Simulation summary

Calculations on a C atom (bonded to O and 2 C; one of 2 alike) of intact adsorbed acetylacetone (enol) on monoclinic HfO₂(001) hydroxylated to 7.6 bridged OH groups/nm² (adsorbate coverage of 0.95 per nm²) with r2SCAN on r2SCAN+rVV10 geometries (remark: at best metastable, as a reacted form is lower) yield a ground-state q_Bader(C) of 0.79 e and a spread of initial-state C 1s binding-energy shifts over like sites (maximum minus minimum) of 0.09 eV.

With r2SCAN on r2SCAN+rVV10 geometries, we obtain for a C atom (bonded to 3 H and N; one of 8 alike) of intact adsorbed Hf(NMe2)4 on (100) surface of Si₀.₅Ge₀.₅ with each dimer capped by OH at silicon and H at germanium, the groups alternating sides along the row (adsorbate coverage of 0.82 per nm²) (remark: one random arrangement of the alloy; at best metastable, as a reacted form is lower) a ground-state q_Bader(C) of 0.37 e, a Bader charge on C in the core-hole state, including the charge of the hole of -0.76 e, a Bader electron gain ΔN of the adsorbate in response to core ionization (overestimates the transferred charge) of 0.12 and a spread of initial-state C 1s binding-energy shifts over like sites (maximum minus minimum) of 0.76 eV.

Calculations on a C atom (bonded to O and 2 C; one of 2 alike) of intact adsorbed hexafluoroacetylacetone (enol) on F/a-Al₂O₃ at 7.2 F atoms nm⁻² (adsorbate coverage of 0.90 per nm²) with r2SCAN on r2SCAN+rVV10 geometries (remark: one small patch, and a learned potential made the glass; the surface is metastable, as it has a lower form; less sure, as electrons probably drifted into a level that the hole pulls down) yield a Bader charge on C in the core-hole state, including the charge of the hole of -0.26 e and a Bader electron gain ΔN of the adsorbate in response to core ionization (overestimates the transferred charge) of 0.27.

With r2SCAN meta-GGA, we obtain for C on P's site next to a vacancy of P in zinc-blende InP [F-43m] (charge 0, atom: C with 4 In at 2.18 to 2.26 Å, part of the defect) a C Bader charge q (ground state) of -1.14 e.

Calculations on a C atom (in C6H20AlN3; bonded to 3 H and N; C-N 1.48 Å; one of 5 alike) of reacted Al(NMe2)3 (turned into C6H20AlN3 (with H2 from the slab, on O)) on (0001)-oriented crystalline SiO₂ (α-quartz) with 9.7 geminal surface hydroxyls per nm² (adsorbate coverage of 0.70 per nm²) with r2SCAN on r2SCAN+rVV10 geometries (remark: other products may be lower) yield a ground-state q_Bader(C) of 0.32 e, a Bader charge on C in the core-hole state, including the charge of the hole of -0.78 e, a Bader electron gain ΔN of the adsorbate in response to core ionization (overestimates the transferred charge) of 0.08 and a spread of initial-state C 1s binding-energy shifts over like sites (maximum minus minimum) of 0.94 eV.

Calculations on a C atom (bonded to 3 H and N; C-N 1.52 Å) of intact adsorbed SiMe3(NMe2) on AlN(0001), with three F for every four top Al atoms (coverage 1.00 per nm²) with r2SCAN on r2SCAN+rVV10 geometries (remark: the slab has an unscreened polarization field; a bond of the surface opens) yield a ground-state q_Bader(C) of 0.17 e, a Bader charge on C in the core-hole state, including the charge of the hole of -0.83 e and a Bader electron gain ΔN of the adsorbate in response to core ionization (overestimates the transferred charge) of 0.12.

Calculations on a C atom (in C6H16HfN2; bonded to 3 H and C; C-C 1.53 Å) of the adsorbed product of the step O-H* + O-Hf(NEtMe)3* → (O)2Hf(NEtMe)2* + HNEtMe (earlier: Hf(NEtMe)4 binds at O-H and loses NEtMe as HNEtMe) on monoclinic ZrO₂(001) hydroxylated to 7.5 bridged OH groups/nm² (adsorbate coverage of 0.93 per nm²) with r2SCAN on r2SCAN+rVV10 geometries (remark: the product may have lower forms) yield a ground-state q_Bader(C) of 0.01 e, a Bader charge on C in the core-hole state, including the charge of the hole of -1.11 e and a Bader electron gain ΔN of the adsorbate in response to core ionization (overestimates the transferred charge) of 0.13.

With r2SCAN meta-GGA, we obtain for interstitial C in Ta4N5 [I4/m] (most stable site, C next to 1 N, host N displaced off the lattice sites) a QTAIM atomic charge q(C) of -0.88 e and a C Bader volume of 9.7 Å³.